First-principles data

Crystal & Space group & Theory & Remark & Result \\
\hline
ordered GeTe0.5Se0.5 & #26 & HSE06+SOC & - & intrinsic conductivity normalised by the relaxation time τ at 300 K 0.0019 ×10¹⁸ per Ω m s; intrinsic conductivity normalised by the relaxation time τ at 600 K 0.24 ×10¹⁸ per Ω m s; intrinsic conductivity normalised by the relaxation time τ at 900 K 1.6 ×10¹⁸ per Ω m s \\
CuInGeSe4 & I-4 & r2SCAN+SOC & The undoped crystal's own electrons and holes change the coefficient by 10 μV/K or more up to 10¹⁸ per cm³ at 900 K, and the second set's often at heavier doping and lower temperature too. Those values hang on the gap, and on giving electrons and holes the same relaxation time. r2SCAN usually makes a gap too narrow. HSE06 gives these bands a gap of 1.64 eV & intrinsic conductivity normalised by the relaxation time τ at 600 K 0.00024 ×10¹⁸ per Ω m s; intrinsic conductivity normalised by the relaxation time τ at 900 K 0.013 ×10¹⁸ per Ω m s \\
Ba6BiP3 & #11 & r2SCAN+SOC & The undoped crystal's own electrons and holes change the coefficient by 10 μV/K or more up to 10¹⁸ per cm³ at 600 K and up to 10¹⁹ at 900 K, and the second set's often at heavier doping and lower temperature too. Those values hang on the gap, and on giving electrons and holes the same relaxation time. r2SCAN usually makes a gap too narrow. HSE06 gives these bands a gap of 0.78 eV & electrical conductivity per relaxation time σ/τ of the undoped material in its most conductive direction at 300 K 7.5e-05 ×10¹⁸ per Ω m s; electrical conductivity per relaxation time σ/τ of the undoped material in its most conductive direction at 600 K 0.055 ×10¹⁸ per Ω m s; electrical conductivity per relaxation time σ/τ of the undoped material in its most conductive direction at 900 K 0.61 ×10¹⁸ per Ω m s; second-largest principal value of intrinsic σ/τ at 300 K 1.8e-05 ×10¹⁸ per Ω m s; second-largest principal value of intrinsic σ/τ at 600 K 0.0086 ×10¹⁸ per Ω m s; second-largest principal value of intrinsic σ/τ at 900 K 0.071 ×10¹⁸ per Ω m s \\
WMo3Se8 & P-6m2 & r2SCAN+SOC & The undoped crystal's own electrons and holes change the coefficient by 10 μV/K or more up to 10¹⁸ per cm³ at 900 K, and the second set's often at heavier doping and lower temperature too. Those values hang on the gap, and on giving electrons and holes the same relaxation time. r2SCAN usually makes a gap too narrow & intrinsic conductivity normalised by the relaxation time τ at 600 K 0.00074 ×10¹⁸ per Ω m s; intrinsic conductivity normalised by the relaxation time τ at 900 K 0.030 ×10¹⁸ per Ω m s \\
InP5 & Pmc21 & r2SCAN+SOC & The undoped crystal's own electrons and holes change the coefficient by 10 μV/K or more up to 10¹⁸ per cm³ at 600 K and up to 10¹⁹ at 900 K, and the second set's often at heavier doping and lower temperature too. Those values hang on the gap, and on giving electrons and holes the same relaxation time. r2SCAN usually makes a gap too narrow. HSE06 gives these bands a gap of 0.90 eV & intrinsic conductivity normalised by the relaxation time τ at 300 K 9.5e-06 ×10¹⁸ per Ω m s; intrinsic conductivity normalised by the relaxation time τ at 600 K 0.014 ×10¹⁸ per Ω m s; intrinsic conductivity normalised by the relaxation time τ at 900 K 0.20 ×10¹⁸ per Ω m s \\
AgCuZnSnTe4 & #82 & r2SCAN+SOC & The undoped crystal's own electrons and holes change the coefficient by 10 μV/K or more up to 10²⁰ per cm³ at 300 K, up to 10²⁰ at 600 K and up to 10²⁰ at 900 K, and the second set's often at heavier doping and lower temperature too. Those values, of which some even have their sign reversed, hang on the overlap, and on giving electrons and holes the same relaxation time. r2SCAN can close a real gap. HSE06 gives these bands a gap of 0.24 eV & intrinsic a-axis conductivity normalised by the relaxation time τ at 300 K 5.6 ×10¹⁸ per Ω m s; intrinsic a-axis conductivity normalised by the relaxation time τ at 600 K 8.2 ×10¹⁸ per Ω m s; intrinsic a-axis conductivity normalised by the relaxation time τ at 900 K 12 ×10¹⁸ per Ω m s; intrinsic electrical conductivity in the c direction divided by the relaxation time at 300 K 4.6 ×10¹⁸ per Ω m s; intrinsic electrical conductivity in the c direction divided by the relaxation time at 600 K 6.2 ×10¹⁸ per Ω m s; intrinsic electrical conductivity in the c direction divided by the relaxation time at 900 K 8.4 ×10¹⁸ per Ω m s \\
YZnSn & #194 & HSE06+SOC & - & intrinsic conductivity normalised by the relaxation time τ at 300 K 110 ×10¹⁸ per Ω m s; intrinsic conductivity normalised by the relaxation time τ at 600 K 110 ×10¹⁸ per Ω m s; intrinsic conductivity normalised by the relaxation time τ at 900 K 110 ×10¹⁸ per Ω m s \\
AgHg2InTe4 & #121 & HSE06+SOC & - & intrinsic conductivity normalised by the relaxation time τ at 300 K 0.0084 ×10¹⁸ per Ω m s; intrinsic conductivity normalised by the relaxation time τ at 600 K 0.21 ×10¹⁸ per Ω m s; intrinsic conductivity normalised by the relaxation time τ at 900 K 0.73 ×10¹⁸ per Ω m s \\
HfZr2Pd4Sb4 & #121 & HSE06+SOC & - & intrinsic conductivity normalised by the relaxation time τ at 600 K 0.0026 ×10¹⁸ per Ω m s; intrinsic conductivity normalised by the relaxation time τ at 900 K 0.071 ×10¹⁸ per Ω m s \\
ReNCl4 & I4 & r2SCAN+SOC & The undoped crystal's own electrons and holes change the coefficient by 10 μV/K or more up to 10¹⁹ per cm³ at 900 K, and the second set's often at heavier doping and lower temperature too. Those values hang on the gap, and on giving electrons and holes the same relaxation time. r2SCAN usually makes a gap too narrow. HSE06 gives these bands a gap of 1.87 eV & intrinsic a-axis conductivity normalised by the relaxation time τ at 600 K 0.00024 ×10¹⁸ per Ω m s; intrinsic a-axis conductivity normalised by the relaxation time τ at 900 K 0.015 ×10¹⁸ per Ω m s; intrinsic electrical conductivity in the c direction divided by the relaxation time at 600 K 7.9e-05 ×10¹⁸ per Ω m s; intrinsic electrical conductivity in the c direction divided by the relaxation time at 900 K 0.0055 ×10¹⁸ per Ω m s \\
SrCu2GeSe4 & #40 & r2SCAN+SOC & The undoped crystal's own electrons and holes change the coefficient by 10 μV/K or more up to 10¹⁹ per cm³ at 900 K, and the second set's often at heavier doping and lower temperature too. Those values hang on the gap, and on giving electrons and holes the same relaxation time. r2SCAN usually makes a gap too narrow. HSE06 gives these bands a gap of 1.70 eV & intrinsic a-axis conductivity normalised by the relaxation time τ at 600 K 0.0019 ×10¹⁸ per Ω m s; intrinsic a-axis conductivity normalised by the relaxation time τ at 900 K 0.062 ×10¹⁸ per Ω m s; σb/τ (undoped, 600 K) 0.00044 ×10¹⁸ per Ω m s; σb/τ (undoped, 900 K) 0.015 ×10¹⁸ per Ω m s; intrinsic electrical conductivity in the c direction divided by the relaxation time at 600 K 0.0010 ×10¹⁸ per Ω m s; intrinsic electrical conductivity in the c direction divided by the relaxation time at 900 K 0.037 ×10¹⁸ per Ω m s \\
Sr2CaPN & #123 & r2SCAN+SOC & The undoped crystal's own electrons and holes change the coefficient by 10 μV/K or more up to 10¹⁹ per cm³ at 900 K, and the second set's often at heavier doping and lower temperature too. Those values hang on the gap, and on giving electrons and holes the same relaxation time. r2SCAN usually makes a gap too narrow. HSE06 gives these bands a gap of 1.06 eV & intrinsic a-axis conductivity normalised by the relaxation time τ at 600 K 0.0063 ×10¹⁸ per Ω m s; intrinsic a-axis conductivity normalised by the relaxation time τ at 900 K 0.097 ×10¹⁸ per Ω m s; intrinsic electrical conductivity in the c direction divided by the relaxation time at 600 K 0.0034 ×10¹⁸ per Ω m s; intrinsic electrical conductivity in the c direction divided by the relaxation time at 900 K 0.058 ×10¹⁸ per Ω m s \\
ordered BaSe1.5S0.5 & #1 & r2SCAN+SOC & The undoped crystal's own electrons and holes change the coefficient by 10 μV/K or more up to 10¹⁹ per cm³ at 900 K, and the second set's often at heavier doping and lower temperature too. Those values, of which some even have their sign reversed, hang on the gap, and on giving electrons and holes the same relaxation time. r2SCAN usually makes a gap too narrow. HSE06 gives these bands a gap of 1.67 eV & intrinsic conductivity normalised by the relaxation time τ at 600 K 0.00085 ×10¹⁸ per Ω m s; intrinsic conductivity normalised by the relaxation time τ at 900 K 0.046 ×10¹⁸ per Ω m s \\
Sr5Sn3 & I4/mcm & HSE06+SOC & - & intrinsic conductivity normalised by the relaxation time τ at 300 K 5.5 ×10¹⁸ per Ω m s; intrinsic conductivity normalised by the relaxation time τ at 600 K 9.1 ×10¹⁸ per Ω m s; intrinsic conductivity normalised by the relaxation time τ at 900 K 13 ×10¹⁸ per Ω m s \\
In3GeO6 & #36 & HSE06+SOC & - & intrinsic electrical conductivity in the c direction divided by the relaxation time at 300 K 280 ×10¹⁸ per Ω m s; intrinsic electrical conductivity in the c direction divided by the relaxation time at 600 K 280 ×10¹⁸ per Ω m s; intrinsic electrical conductivity in the c direction divided by the relaxation time at 900 K 280 ×10¹⁸ per Ω m s \\
Y2AgP2O & #12 & HSE06+SOC & - & undoped σ/τ along the least conducting axis at 300 K 0.0023 ×10¹⁸ per Ω m s; undoped σ/τ along the least conducting axis at 600 K 0.16 ×10¹⁸ per Ω m s; undoped σ/τ along the least conducting axis at 900 K 0.79 ×10¹⁸ per Ω m s \\
CuCoZrS4 & #74 & r2SCAN+SOC & The undoped crystal's own electrons and holes change the coefficient by 10 μV/K or more up to 10¹⁸ per cm³ at 300 K, up to 10²⁰ at 600 K and up to 10²⁰ at 900 K, and the second set's often at heavier doping and lower temperature too. Those values, of which some even have their sign reversed, hang on the gap, and on giving electrons and holes the same relaxation time. r2SCAN usually makes a gap too narrow & intrinsic electrical conductivity in the c direction divided by the relaxation time at 300 K 0.010 ×10¹⁸ per Ω m s; intrinsic electrical conductivity in the c direction divided by the relaxation time at 600 K 0.55 ×10¹⁸ per Ω m s; intrinsic electrical conductivity in the c direction divided by the relaxation time at 900 K 2.5 ×10¹⁸ per Ω m s \\
MgSb4Te7 & P-3m1 & r2SCAN+SOC & The undoped crystal's own electrons and holes change the coefficient by 10 μV/K or more up to 10¹⁸ per cm³ at 300 K, up to 10¹⁹ at 600 K and up to 10²⁰ at 900 K, and the second set's often at heavier doping and lower temperature too. Those values, of which some even have their sign reversed, hang on the gap, and on giving electrons and holes the same relaxation time. r2SCAN can close a real gap. HSE06 gives these bands a gap of 0.12 eV & intrinsic conductivity normalised by the relaxation time τ at 300 K 0.31 ×10¹⁸ per Ω m s; intrinsic conductivity normalised by the relaxation time τ at 600 K 0.93 ×10¹⁸ per Ω m s; intrinsic conductivity normalised by the relaxation time τ at 900 K 1.7 ×10¹⁸ per Ω m s \\
BeZnGe2As4 & I-4 & HSE06+SOC & - & intrinsic conductivity normalised by the relaxation time τ at 600 K 3.7e-05 ×10¹⁸ per Ω m s; intrinsic conductivity normalised by the relaxation time τ at 900 K 0.0040 ×10¹⁸ per Ω m s \\
Zn2Ge2As3P & #5 & HSE06+SOC & - & electrical conductivity per relaxation time σ/τ of the undoped material in its most conductive direction at 900 K 0.0020 ×10¹⁸ per Ω m s; second-largest principal value of intrinsic σ/τ at 900 K 0.0019 ×10¹⁸ per Ω m s; undoped σ/τ along the least conducting axis at 900 K 0.0019 ×10¹⁸ per Ω m s \\
C8H16Au2N8Zn & #12 & r2SCAN+SOC & - & intrinsic conductivity normalised by the relaxation time τ at 900 K 0.00011 ×10¹⁸ per Ω m s \\
ordered BiTe0.5S2.5 & #63 & r2SCAN+SOC & The undoped crystal's own electrons and holes change the coefficient by 10 μV/K or more up to 10¹⁹ per cm³ at 600 K and up to 10²⁰ at 900 K, and the second set's often at heavier doping and lower temperature too. Those values, of which some even have their sign reversed, hang on the gap, and on giving electrons and holes the same relaxation time. r2SCAN usually makes a gap too narrow. HSE06 gives these bands a gap of 0.59 eV & intrinsic electrical conductivity in the c direction divided by the relaxation time at 300 K 0.00092 ×10¹⁸ per Ω m s; intrinsic electrical conductivity in the c direction divided by the relaxation time at 600 K 0.094 ×10¹⁸ per Ω m s; intrinsic electrical conductivity in the c direction divided by the relaxation time at 900 K 0.48 ×10¹⁸ per Ω m s \\
anti-Ruddlesden-Popper Ba4Bi2O & - & HSE06+SOC & - & intrinsic a-axis conductivity normalised by the relaxation time τ at 300 K 0.00016 ×10¹⁸ per Ω m s; intrinsic a-axis conductivity normalised by the relaxation time τ at 600 K 0.042 ×10¹⁸ per Ω m s; intrinsic a-axis conductivity normalised by the relaxation time τ at 900 K 0.33 ×10¹⁸ per Ω m s; intrinsic electrical conductivity in the c direction divided by the relaxation time at 300 K 1.5e-05 ×10¹⁸ per Ω m s; intrinsic electrical conductivity in the c direction divided by the relaxation time at 600 K 0.0044 ×10¹⁸ per Ω m s; intrinsic electrical conductivity in the c direction divided by the relaxation time at 900 K 0.040 ×10¹⁸ per Ω m s \\
MgSnTe2 & #166 & HSE06+SOC & - & intrinsic a-axis conductivity normalised by the relaxation time τ at 300 K 1.7 ×10¹⁸ per Ω m s; intrinsic a-axis conductivity normalised by the relaxation time τ at 600 K 4.0 ×10¹⁸ per Ω m s; intrinsic a-axis conductivity normalised by the relaxation time τ at 900 K 7.1 ×10¹⁸ per Ω m s; intrinsic electrical conductivity in the c direction divided by the relaxation time at 300 K 2.2 ×10¹⁸ per Ω m s; intrinsic electrical conductivity in the c direction divided by the relaxation time at 600 K 4.9 ×10¹⁸ per Ω m s; intrinsic electrical conductivity in the c direction divided by the relaxation time at 900 K 8.7 ×10¹⁸ per Ω m s \\
hexagonal GST225 & #164 & r2SCAN+SOC & The undoped crystal's own electrons and holes change the coefficient by 10 μV/K or more up to 10¹⁹ per cm³ at 300 K, up to 10²⁰ at 600 K and up to 10²⁰ at 900 K, and the second set's often at heavier doping and lower temperature too. Those values, of which some even have their sign reversed, hang on the gap, and on giving electrons and holes the same relaxation time. r2SCAN usually makes a gap too narrow. HSE06 gives these bands a gap of 0.09 eV & intrinsic a-axis conductivity normalised by the relaxation time τ at 300 K 3.1 ×10¹⁸ per Ω m s; intrinsic a-axis conductivity normalised by the relaxation time τ at 600 K 11 ×10¹⁸ per Ω m s; intrinsic a-axis conductivity normalised by the relaxation time τ at 900 K 19 ×10¹⁸ per Ω m s; intrinsic electrical conductivity in the c direction divided by the relaxation time at 300 K 1.1 ×10¹⁸ per Ω m s; intrinsic electrical conductivity in the c direction divided by the relaxation time at 600 K 4.3 ×10¹⁸ per Ω m s; intrinsic electrical conductivity in the c direction divided by the relaxation time at 900 K 7.7 ×10¹⁸ per Ω m s \\
Ag5(PO4)F2 & Amm2 & HSE06+SOC & - & intrinsic conductivity normalised by the relaxation time τ at 900 K 0.0012 ×10¹⁸ per Ω m s \\
SrPt4As6 & C2/c & r2SCAN+SOC & The undoped crystal's own electrons and holes change the coefficient by 10 μV/K or more up to 10¹⁹ per cm³ at 600 K and up to 10²⁰ at 900 K, and the second set's often at heavier doping and lower temperature too. Those values, of which some even have their sign reversed, hang on the gap, and on giving electrons and holes the same relaxation time. r2SCAN usually makes a gap too narrow. HSE06 gives these bands a gap of 0.49 eV & undoped σ/τ along the least conducting axis at 300 K 0.0034 ×10¹⁸ per Ω m s; undoped σ/τ along the least conducting axis at 600 K 0.25 ×10¹⁸ per Ω m s; undoped σ/τ along the least conducting axis at 900 K 1.3 ×10¹⁸ per Ω m s \\
Hf2TiPd4As4 & Pm & HSE06+SOC & - & undoped σ/τ along the least conducting axis at 300 K 6.1 ×10¹⁸ per Ω m s; undoped σ/τ along the least conducting axis at 600 K 7.1 ×10¹⁸ per Ω m s; undoped σ/τ along the least conducting axis at 900 K 8.6 ×10¹⁸ per Ω m s \\
indium sesquiselenide (In2Se3) & #164 & r2SCAN+SOC & The undoped crystal's own electrons and holes change the coefficient by 10 μV/K or more up to 10¹⁸ per cm³ at 300 K, up to 10²⁰ at 600 K and up to 10²⁰ at 900 K, and the second set's often at heavier doping and lower temperature too. Those values, of which some even have their sign reversed, hang on the gap, and on giving electrons and holes the same relaxation time. r2SCAN usually makes a gap too narrow. HSE06 gives these bands a gap of 0.60 eV & intrinsic a-axis conductivity normalised by the relaxation time τ at 300 K 0.026 ×10¹⁸ per Ω m s; intrinsic a-axis conductivity normalised by the relaxation time τ at 600 K 1.1 ×10¹⁸ per Ω m s; intrinsic a-axis conductivity normalised by the relaxation time τ at 900 K 4.9 ×10¹⁸ per Ω m s; intrinsic electrical conductivity in the c direction divided by the relaxation time at 300 K 0.030 ×10¹⁸ per Ω m s; intrinsic electrical conductivity in the c direction divided by the relaxation time at 600 K 1.2 ×10¹⁸ per Ω m s; intrinsic electrical conductivity in the c direction divided by the relaxation time at 900 K 4.9 ×10¹⁸ per Ω m s \\
NbSeBr3 & #13 & r2SCAN+SOC & The undoped crystal's own electrons and holes change the coefficient by 10 μV/K or more up to 10¹⁹ per cm³ at 900 K, and the second set's often at heavier doping and lower temperature too. Those values hang on the gap, and on giving electrons and holes the same relaxation time. r2SCAN usually makes a gap too narrow. HSE06 gives these bands a gap of 1.68 eV & electrical conductivity per relaxation time σ/τ of the undoped material in its most conductive direction at 600 K 0.00084 ×10¹⁸ per Ω m s; electrical conductivity per relaxation time σ/τ of the undoped material in its most conductive direction at 900 K 0.029 ×10¹⁸ per Ω m s; second-largest principal value of intrinsic σ/τ at 600 K 0.00041 ×10¹⁸ per Ω m s; second-largest principal value of intrinsic σ/τ at 900 K 0.014 ×10¹⁸ per Ω m s; undoped σ/τ along the least conducting axis at 600 K 0.00015 ×10¹⁸ per Ω m s; undoped σ/τ along the least conducting axis at 900 K 0.0049 ×10¹⁸ per Ω m s \\
Zn2SiTe4 & #121 & r2SCAN+SOC & - & intrinsic conductivity normalised by the relaxation time τ at 900 K 0.0019 ×10¹⁸ per Ω m s \\
K2NaGaAs2 & Ibam & HSE06+SOC & - & intrinsic a-axis conductivity normalised by the relaxation time τ at 900 K 0.00027 ×10¹⁸ per Ω m s; σb/τ (undoped, 900 K) 0.00020 ×10¹⁸ per Ω m s; intrinsic electrical conductivity in the c direction divided by the relaxation time at 900 K 0.00032 ×10¹⁸ per Ω m s \\